{"compound": "Ru", "system": "neutral vacancy (v_Ru), 36-atom supercell", "method": "PBEsol", "DOS within ~0.4 eV of E_F [states/eV per atom]": 0.834}
{"compound": "rhombohedral ordered GaSe0.5S0.5", "space_group": "R-3m", "system": "substitutional Cl on the S site (Cl_S), substituted fraction x = 1/8", "method": "r2SCAN+D3(BJ)", "remark": "doubtful: the moment doesn't fit the electron count, so bands are partly filled on this k-mesh", "calculated widest gap in the density of states around E_F [eV]": 0.281, "calculated HOMO-LUMO gap [eV]": 0.000}
{"compound": "Ru2Co2NiSi10", "system": "(110) film, about 9 Å thick (on the ordered crystal's own axes), with W for the outermost Co", "method": "r2SCAN", "work function φ [eV]": 4.19}
{"compound": "tetragonal TaMnPt2", "space_group": "I4/mmm", "system": "(100) surface, film 7.7 angstroms in thickness", "method": "HSE06", "calculated band-gap energy [eV]": 0.00}
{"compound": "SrPbZn2O2S2", "space_group": "P3m1", "system": "sheet, 1 layer", "method": "LDA", "average electron effective mass [mₑ]": 0.61}
{"compound": "TiTaRu2", "space_group": "Cmmm", "system": "Hf substituting for Ti (site 2 of 2), 1 in 6", "method": "LDA", "DOS within ~0.4 eV of E_F [states/eV per atom]": 1.086}
{"compound": "orthorhombic Fe3Ir", "space_group": "Pmmn", "system": "(100) surface, film 4.0 angstroms in thickness", "method": "HISS", "net magnetic moment μ [μB per atom]": 2.65}
{"compound": "monoclinic RbO2", "space_group": "C2/c", "system": "(010) surface, film 9.0 angstroms in thickness", "method": "LDA", "DOS within ~0.2 eV of E_F [states/eV per atom]": 1.667}
{"compound": "SnPb5SeTeS4", "space_group": "Pm", "method": "PET-OMat-S (machine-learned potential)", "incompressibility [GPa]": 33}
{"compound": "Pt7Ag6", "space_group": "R-3m", "method": "r2SCAN", "lattice parameter a [Å]": 5.299, "unit-cell parameter c [Å]": 27.37, "crystallographic density D_x [g/cm^3]": 15.07, "average nearest-neighbor distance ⟨d_NN⟩ [Å]": 2.706, "shortest nearest-neighbor distance [Å]": 2.621}
{"compound": "tetragonal BaMg2Au3", "space_group": "P4/mmm", "method": "PBEsol", "mean atomic volume [Å^3/atom]": 21.0}
{"compound": "tetragonal Au5Cu3", "space_group": "P4/mmm", "system": "substitutional Ag on the Cu site (Ag_Cu) (site 1 of 2), 16.7% Ag doping", "method": "r2SCAN", "DOS within ~0.4 eV of E_F [states/eV per atom]": 0.277}
{"compound": "tetragonal Cs2HfBr5I", "space_group": "I4mm", "method": "mTASK", "m_h* (harmonic average over directions) [mₑ]": 1.166}
{"compound": "fluorite CaF2", "system": "substitutional Ru on the Ca site (Ru_Ca), substituted fraction x = 1/8", "method": "r2SCAN", "lattice parameter a [Å]": 5.437, "relative variation of the volume per atom [%]": -0.124}
{"compound": "Ge3SiC2", "space_group": "P1", "method": "HSE06", "calculated band-gap energy [eV]": 0.00}
{"compound": "tetragonal Sc5Se4", "space_group": "I4/m", "system": "substitutional Te on the Se site (Te_Se), substituted fraction x = 1/12", "method": "r2SCAN", "lattice parameter a [Å]": 10.57, "unit-cell parameter c [Å]": 3.788, "average distance from the dopant site to its 6 nearest neighbors [Å]": 2.909, "relative variation of the volume per atom [%]": 1.388}
{"compound": "orthorhombic In2Al2NP3", "space_group": "Pmm2", "system": "neutral In-on-Al antisite defect (In_Al), 32-atom supercell", "method": "PBEsol", "calculated HOMO-LUMO gap [eV]": 0.122}
{"compound": "orthorhombic BaPd3Ge", "space_group": "Imma", "method": "r2SCAN", "DOS within ~0.4 eV of E_F [states/eV per atom]": 0.398}
{"compound": "trigonal Ta2CrS6", "space_group": "P-31m", "method": "HSE06+D3(BJ)", "remark": "doubtful: it includes the strain energy of another functional's geometry", "formation enthalpy [eV per atom]": -1.14}
{"compound": "MoSiC2", "space_group": "R3m", "system": "(11-20) surface, 9.3 Å film", "method": "PBEsol", "γ_surf [J m-2]": 2.08}
{"compound": "rhombohedral La3Mn2Sb3O14", "space_group": "R-3m", "system": "substitutional Bi on the Mn site (Bi_Mn) (8-fold site), substituted fraction x = 1/4", "method": "r2SCAN", "remark": "doubtful: the moment doesn't fit the electron count, so bands are partly filled on this k-mesh", "total magnetization of the cell [μB]": 14.91, "largest single-site spin moment (m_max) [μB]": 4.401}
{"compound": "SrCa2Ga9", "space_group": "R-3m", "method": "PET-OMat-S (machine-learned potential)", "elastic stiffness constant C11 [GPa]": 68.23, "elastic stiffness constant C12 [GPa]": 28.14, "elastic stiffness constant C13 [GPa]": 27.61, "elastic stiffness constant C33 [GPa]": 74.90, "elastic stiffness constant C44 [GPa]": -2.24, "max. Γ phonon freq. (computed cell) [cm-1]": 192.4}
{"compound": "monoclinic CrMnRu2", "space_group": "C2/m", "method": "PBEsol", "net magnetic moment μ [μB per atom]": 1.20}
{"compound": "Zr3Ta2C5", "system": "(100)-oriented slab, approximately 14 Å thick, {211} in cubic notation, with chromium replacing the outermost tantalum", "method": "PBEsol+DMFT", "largest persistent d-electron local moment in the paramagnet [μB]": 1.448, "max. instantaneous d moment [μB]": 2.327}